First-principles data

r2SCAN-D4/SMD//B3LYP-D4 run on the aqueous cleavage of the Ge-Si bond of Ge(SiH3)(OH)2-SiH3 (a cluster model of SiGe) by OH⁻, no further explicit waters, etchant at 1 mol/L, associative path (remark: this method missed its lab check; with so few waters the separated reactants lie too high, so the etchant seems too reactive) finished: Gibbs free energy of the reactant complex relative to the separated reactants at 25 °C = -38.8 kJ mol⁻¹, relative Gibbs energy of TS1 (Ge-O bond forming and H transfer, 25 °C, separated reactants taken as zero) = -4.7 kJ mol⁻¹, free energy of intermediate 1 (adduct) at 25 °C with respect to the separated reactants = -27.0 kJ mol⁻¹, Gibbs energy of the Ge–Si cleavage transition state (TS2) at 25 °C measured from the reactants at infinite separation = 8.9 kJ mol⁻¹, Gibbs free energy change at 25 °C from the separated reactants to the second intermediate, with the bond broken and a new group bonded to the central atom = 5.1 kJ mol⁻¹, Gibbs free energy of TS3 (H transfer) relative to the separated reactants at 25 °C = 8.3 kJ mol⁻¹
r2SCAN on HSE06 geometries run on 4H-SiC, Si–As complex (SiC–AsSi), 4H host, C-sublattice h site and Si-sublattice k site, 0 charge state, spin-1/2, near-Cs symmetry (remark: this charge is never the stable one) finished: total spin population on the As atoms = 0.16 electrons, total spin population on the C atoms = 0.52 electrons, total spin population on the Si atoms = 0.33 electrons
r2SCAN+rVV10//rev-vdW-DF2 run on reaction SiHCl3* → SiHCl2* + Cl* on Si-terminated IrSi(011) (axes b < a < c) precovered with 7.6 Cl per nm², 1.57 nm² of surface per periodic cell (remark: the same calculation in rev-vdW-DF2 missed its lab check on clean surfaces' barriers; the layer rearranges into a higher form than its reference, and a lower one may exist; the clean surface's value is doubtful) finished: change in transition-state energy from the clean surface, with both energies relative to the gas = 1.85 eV
RPBE//rev-vdW-DF2 run on dissociation of adsorbed SiF3CH3 into adsorbed CH3 and SiF3 on the Si-terminated Mo5Si3(110) surface (remark: the reactant is unbound in this method, so this means little) finished: forward activation barrier from the adsorbed reactant = 2.17 eV
r2SCAN+rVV10 run on cation-codoped polar orthorhombic ZrO2 containing Ge (3.12% of cation sites) and Ce (3.12% of cation sites), 0 GPa, one Zr30GeCeO64 quasirandom supercell, spatially uniform +P to −P switching, tetragonal pathway (remark: this method missed its lab check; real films switch at far lower fields) finished: intrinsic coercive field from the maximum slope of the switching path, forward = 7.2 MV/cm, intrinsic coercive field for backward switching, from the steepest slope of the energy path = 7.6 MV/cm
r2SCAN-D4//ωB97X-D3(BJ) run on the gas-phase dissociation TaCl3(OiPr)2 → TaCl3(OiPr) + OiPr (remark: not checked against measurements) finished: BDE(0 K) = 4.26 eV
harmonic transition-state theory on RPBE//rev-vdW-DF2 run on the reaction N2H4* → 2 NH2* on Ru(0001) precovered with 3.1 Me-amd per nm², 1.59 nm² cell, Me-amd: N,N'-dimethylacetamidinate (remark: the reactant is unbound in this method, so this means little) finished: log10(kf/s⁻¹) at 200 °C = 6.8, log10(kf/s⁻¹) at 300 °C = 7.9, log10(kf/s⁻¹) at 400 °C = 8.6
DD-PBE0 on HSE06 geometries run on cubic GaAs, vacancy–S complex (VGa–SAs), charge -1, spin 1/2, about Cs symmetry, nucleus: Ga with 4 As at 2.46 to 2.50 Å, 2.47 Å from the atom with the most spin, mean of 2 alike finished: net unpaired spin inside the atomic Voronoi polyhedron = 0.032 electrons
PBEsol ΔSCF on r2SCAN geometries run on A-La2O3, Si–N complex (SiLa–NO), charge -2, on the O site with 6 La at 2.73 Å, atom: Si with 2 O at 1.76 Å, 1 N at 1.81 Å and 4 La at 3.20 to 3.25 Å, part of the defect (remark: such values missed their lab check; the frozen core may make Si's shifts 10 to 20% too large) finished: Si 2p core-level binding energy shift relative to substitutional Si on the La site in charge state +1 = -2.12 eV
PBEsol on r2SCAN geometries run on Mo3Si (space group Pm-3n), Pd atom occupying a Si lattice site (PdSi), Δμi ≤ 0 and vacancy E_f ≥ 0 as the only bounds on the rich limits, no limits from other compounds (remark: not checked against measurements) finished: defect formation energy of dissolved Pd, Mo-rich chemical potentials, bulk Pd reference = 0.05 eV, defect formation energy of dissolved Pd, Si-rich chemical potentials, bulk Pd reference = 1.53 eV
optB88-vdW//rev-vdW-DF2 run on decomposition of adsorbed BHN(C(CH3)(NCH3))(CH3) to adsorbed N,N'-dimethylacetamidinate and adsorbed BH over Co(0001), Me-amd: N,N'-dimethylacetamidinate (remark: the same calculation in rev-vdW-DF2 missed its lab check) finished: forward activation barrier from the adsorbed reactant = 0.82 eV
rev-vdW-DF2 run on Ir(acac)(CO)2* → Ir(acac)(CO)* + CO* step on iridium (211) bearing 4.4 Al per nm², 1.82 nm² cell, acac: acetylacetonate (remark: this method missed its lab check on clean surfaces' barriers; only an estimate, as no saddle converged) finished: transition-state energy referenced to the vapour-phase reactant = -2.92 eV, change in transition-state energy from the clean surface, with both energies relative to the gas = 1.42 eV
RPBE on r2SCAN geometries run on Bi atom dissolved interstitially in amorphous W39Si23N38, relaxed from the largest voids, site-averaged (remark: the same calculation in r2SCAN missed its lab check; a learned potential made the glass; an estimate, as the glass settled further at some sites; the glass settled further at some sites; single hops understate the barrier to diffusion) finished: E_sol at the saddle point of the easiest hop, referenced to bulk Bi = 3.88 eV
DLPNO-CCSD(T)/CBS//B3LYP-D4 plus ωB97M-V/SMD solvation run on H3O⁺-mediated acidic hydrolysis of the Si-H bond of Si(SiH3)(OH)2-H in water (model of silicon), 3 extra explicit H2O, [etchant] = 1 M, direct route, no adduct (remark: this method missed its lab check; probably too high, as the hydronium must stay beside the bond) finished: Gibbs free energy of the reactant complex relative to the separated reactants at 25 °C = 32.7 kJ mol⁻¹, Gibbs free energy of activation for Si–O bond formation, Si–H bond cleavage and 2 H transfers at 25 °C relative to the separated reactants = 122.0 kJ mol⁻¹, G_rel of the product complex (25 °C, reference: infinitely separated reactants) = -43.7 kJ mol⁻¹
PBEsol on HSE06 geometries run on HfO2/SiO2 on s-Si0.75Ge0.25(001) (pseudomorphic to Si), Si vacancy with added 2 H (charge 0; 2.5 Å into the Si0.75Ge0.25 from the Si0.75Ge0.25/SiO2 interface at the channel's upper face; nearest its centre are H at 0.9 Å, H at 0.9 Å and Si at 2.3 Å) in a stack (remark: atoms' shifts narrowly missed their lab check; one small model of the interface; the alloy is an ordered stand-in) finished: initial-state contribution to the defect-induced Si 2p binding-energy shift of an atom 3.8 Å from the defect's center = 0.22 eV, initial-state contribution to the defect-induced Si 2p binding-energy shift of an atom 3.9 Å from the defect's center = -0.11 eV, average initial-state Ge 2p BE shift due to the defect for 2 atoms 3.9 Å from its center = -0.04 eV, initial-state contribution to the defect-induced Si 2p binding-energy shift of an atom 4.1 Å from the defect's center = -0.14 eV, initial-state contribution to the defect-induced O 1s binding-energy shift of an atom 4.2 Å from the defect's center = -0.01 eV, average initial-state Ge 2p BE shift due to the defect for 2 atoms 4.3 Å from its center = -0.03 eV
HSE06 on r2SCAN geometries run on a-GaZnO (Ga:Zn = 5:1), O atom (bonded to 3 Ga; 3.60 Å from the defect) at an O vacancy (charge 0; the missing O was bonded to 3 Ga; nearest metals Ga at 1.3 Å, Ga at 1.4 Å, Ga at 3.0 Å, Ga at 3.2 Å and Ga at 3.5 Å) (remark: such values missed their lab check; a learned potential made the glass; includes a lasting rearrangement of the glass) finished: ¹⁷O quadrupole coupling C_Q (eQV_zz/h) = 5.29 MHz